Compound  Space group  Case  Method  Remark  Result
Nb3Al  Pm-3n  free-standing 0.98 nm thick (100) film, slab of 7 atomic layers ending in aluminum/niobium planes on both sides  PBEsol on rescaled r2SCAN geometries  functionals differ widely on its moments  density of states at the Fermi level 1.42 states/(eV atom)
gaseous Ta(CH2SiMe3)Cl4  -  name: tetrachloro(trimethylsilylmethyl)tantalum  PBE0-D3(BJ)//ωB97X-D3(BJ)  not checked against measurements  vertical IE 9.91 eV; EA_v 1.88 eV; adiabatic electron affinity 2.12 eV; anion VDE 2.42 eV
dissociation of adsorbed WOCl4 into adsorbed WCl4 and O on H-covered, Si-terminated tetragonal WSi2(112) (7.2 H nm⁻²)  -  supercell area of 1.24 nm²  rev-vdW-DF2  this method missed its lab check on clean surfaces' barriers; the layer rearranges into a higher form than its reference, and a lower one may exist; DFT didn't follow the whole path  activation energy from the adsorbed reactant 1.49 eV
reaction Ir(CH2CHCHCH2)(Cp)* → Ir(CH2CHCHCH2)* + (Cp)* on Ir(111) precovered with 5.6 CO per nm²  -  supercell area of 1.61 nm²  harmonic transition-state theory on r2SCAN+rVV10//rev-vdW-DF2  the same calculation in rev-vdW-DF2 missed its lab check on clean surfaces' barriers; any barrier to entering the layer is left out; the saddle is mainly another motion than the bond's breaking; may be too fast, as any rise to the separated fragments isn't counted  decadic logarithm of the reactive sticking coefficient at 300 °C in the absence of blocking by the layer -1.4
Ga-La co-doped h-BN-like AlN (12.5% Ga, 12.5% La of cation sites), constrained to be planar  -  stress-free, Al36Ga6La6N48 SQS supercell, one configuration  r2SCAN+rVV10  not checked against measurements  ΔE vs. wurtzite (B4) 309.3 meV per formula unit
slab model of the monoclinic ZrO2 (001) surface (P21/c, free-standing, 6 cation layers)  -  2x1 cell, bare film, Ge-doped at 1 Zr sites, cell area 54 Å², dopants in the 2nd cation layer  PBEsol on r2SCAN+rVV10 geometries  the same calculation in r2SCAN+rVV10 missed its lab check; the doped film is only metastable with the dopants in the middle  E_seg(Ge) vs. slab center, negative means segregation is favored -0.236 eV per Ge
exit-channel complex of the protolysis MoH3Cl2(g) + H2(g) → MoH4Cl(g) + HCl(g)  -  doublet state  r2SCAN-D4//ωB97X-D3(BJ)  not checked against measurements  relative enthalpy at 298 K (vs. separated reactants) 116.9 kJ mol⁻¹
rutile GeO2  P42/mnm  arsenic at the germanium position, charge 0, spin 1/2, about D2h symmetry, nucleus: Ge with 6 O at 1.88 to 1.91 Å, 3.45 Å from the atom with the most spin, mean of 4 alike  DD-PBE0 on HSE06 geometries  this charge is never the stable one  germanium-73 quadrupole coupling constant (QCC) 16.8 MHz; Voronoi atomic spin population ρ 0.005 electrons
amorphous InZnO_x (In/Zn = 2/1)  -  O atom (bonded to 2 In and 2 Zn at 1.89 to 2.19 Å), quenched, defect-free, sample ID 5  r2SCAN with semicore states  such values missed their lab check; a learned potential made the glass  C_Q (e²qQ/h) of ¹⁷O 2.15 MHz
HfO2/SiO2 gate stack on Si0.75Ge0.25(001) biaxially strained to Si  -  O atom (bonded to 2 Si at 1.64 to 1.65 Å with an angle of 137°; 2.6 Å from the defect's centre; 0.2 Å into the Si0.75Ge0.25 from the Si0.75Ge0.25/SiO2 interface at the channel's lower face) at interstitial H (charge +1; 1.4 Å into the amorphous SiO2 from the Si0.75Ge0.25/SiO2 interface at the channel's lower face) in a stack  PBEsol ΔSCF on HSE06 geometries  atoms' shifts narrowly missed their lab check; one small model of the interface; the alloy is an ordered stand-in; not converged with the cell's size  O 1s binding energy shift with respect to the same atom without the defect 0.06 eV; initial-state part of the defect-induced O 1s BE shift (same atom, with vs. without the defect) 0.34 eV; screening part of the defect-induced O 1s core-level shift (same atom, with vs. without the defect) -0.28 eV
gas-phase protolysis WH(CH3O)Cp2 + CH3OH → W(CH3O)2Cp2 + H2  -  -  r2SCAN-D4//ωB97X-D3(BJ)  the same calculation in ωB97M-V missed its lab check on activation energies  298 K activation enthalpy for the singlet channel measured from the separated-reactant asymptote 179.1 kJ mol⁻¹
ordered In0.25Al0.75As  P-43m  phosphorus at the indium position, chemically ordered alloy, elemental reservoirs (Δμi = 0 for all species)  HSE  not checked against measurements  ΔHf (EF = E_VBM + Eg/2) 2.51 eV; stable charge state q at midgap EF 1 e; energy of formation for net charge +2 with the electron chemical potential at the VBM 0.56 eV; energy of formation for net charge +1 with the electron chemical potential at the VBM 1.44 eV; energy of formation for net charge 0 with the electron chemical potential at the VBM 2.68 eV; energy of formation for net charge -1 with the electron chemical potential at the VBM 4.48 eV